At the r2SCAN meta-GGA level, Sc4MgZn5 (P4/mmm) (spin-orbit: if heavy) shows a logarithmic average phonon frequency ω$_{log}$ in r2SCAN, including any spin-orbit correction of 15.4 meV and an electron–phonon coupling constant times mean square phonon energy (r2SCAN, including any spin–orbit correction) of 121 meV².

According to r2SCAN meta-GGA, rock-salt ScS (Fm-3m) (spin-orbit: if heavy) has a logarithmic average phonon frequency ω$_{log}$ in r2SCAN, including any spin-orbit correction of 16.2 meV, a London magnetic penetration depth of the defect-free crystal (r2SCAN plus any SOC correction) of 40 nm, an intrinsic coherence length ξ$_0$ of 66 nm, a relative spread of the superconducting gap over the Fermi surface (r2SCAN, with any SOC correction) of 54 % and an electron–phonon coupling constant times mean square phonon energy (r2SCAN, including any spin–orbit correction) of 324 meV².

At the r2SCAN meta-GGA level, GeZr (Cmcm) (spin-orbit: if heavy) shows a logarithmic average phonon frequency ω$_{log}$ in r2SCAN, including any spin-orbit correction of 17.9 meV and a λ × mean-squared phonon energy of 106.4 meV².

At the r2SCAN meta-GGA level, N$_3$Sc$_2$Ti (P$\bar{3}$m1) (spin-orbit: if heavy) shows a logarithmic average phonon frequency ω$_{log}$ in r2SCAN, including any spin-orbit correction of 40.0 meV, a London magnetic penetration depth of the defect-free crystal (r2SCAN plus any SOC correction) of 53 nm, a ξ$_0$ (clean limit, r2SCAN + any SOC correction) of 1667 nm, an electron–phonon coupling constant times mean square phonon energy (r2SCAN, including any spin–orbit correction) of 822 meV² and a depairing current density J$_d$ of the defect-free crystal of 2.19 MA/cm².